Computed values

HSE06 predicts that magnesium zinc beryllium oxide (MgZn2BeO4) (Pmn21, #31) has a calculated smallest direct band-gap energy E_g,dir of 4.11 eV.
r2SCAN predicts that o-MAX TiMo2AlC2 has an incompressibility of 233 GPa.
r²SCAN with independent particles and HSE06's gap, at long wavelengths gives lithium tantalum oxide (Li7TaO6) (R3, #146) (gap: HSE06, wavelength: 589, thickness: 500) a long-wavelength refractive index (IPA) of 1.787 and a long-wavelength birefringence in the independent-particle approximation of 0.032.
HSEsol predicts that BaSrO2 (R-3m) (remark: without LO-TO splitting) has a maximum zone-center phonon frequency (no LO-TO splitting) of 424 cm^-1.
r2SCAN predicts that the (112) surface of AgCu2AsTe4 (I-4) has a surface energy γ of 0.3 J/m².
Boltzmann equation in PET-MAD, on a structure that the potential relaxed and DFT didn't gives AgAl2AsSe2 (I-4m2, #119) (temperature: 300) a relative coherence contribution to the lattice thermal conductivity at room temperature (BTE, machine-learned potential) of 3.96 %, a relative weight of the four-phonon channel in the scattering of phonons that carry heat, from MLIP-based Boltzmann transport at room temperature of 23.2 %, a Λ_50 at room temperature (phonon BTE, MLIP) of 17.5 nm, an a-axis lattice thermal conductivity at room temperature (BTE, machine-learned potential) of 3.38 W m⁻¹ K⁻¹, a lattice thermal conductivity along the b axis at room temperature from the Boltzmann transport equation with a machine-learning potential of 3.38 W m⁻¹ K⁻¹ and a κ_L along c at room temperature (MLIP-BTE) of 1.40 W m⁻¹ K⁻¹.
r2SCAN predicts that the (01-12) dolomite-type SrMg(CO3)2 surface has a surface energy γ of 0.7 J/m².
G0W0 with spin-orbit coupling gives Bi2OSe2 (P4/nmm) a calculated band gap E_g of 0.7 eV.
r²SCAN with independent particles and G0W0's gap gives strontium cadmium oxide (SrCd3O4) (Cmmm, #65) (gap: G0W0, wavelength: 589, thickness: 500) a variation of the optical absorption onset with polarisation of 0.14 eV, an optical absorption coefficient α at 589 nm of 0.01 per μm, a theoretical maximum solar cell efficiency for a film 500 nm thick of 10.3 % and an IPA optical dielectric constant of 4.69.
r2SCAN gives the (101) Cu2ZnSiTe2Se2 surface (C2, #5) a surface energy γ of 0.4 J/m².
r²SCAN with independent particles and HSE06's gap, at long wavelengths gives tin sesquioxide (R-3, #148) a long-wavelength birefringence in the independent-particle approximation of 0.056 and a long-wavelength refractive index (IPA) of 1.94.
r2SCAN predicts that scandium indium oxide (Sc6In2O) (P4/mmm, #123) has an enthalpy of formation of -1.1 eV atom⁻¹.